DFT results

[r2SCAN meta-GGA] Ga3AlN4 [P-43m], self-trapped electron polaron (remark: no self-trapped carrier was found): polaron stabilization energy = 0.00 eV